Simulation summary

Crystal & Space group & System & Theory & Theoretical band gap [eV] \\
\hline
ScGaN2 & P4/mmm & -2.4% uniaxial strain along [100] & DFT (r2SCAN) & 0.0 \\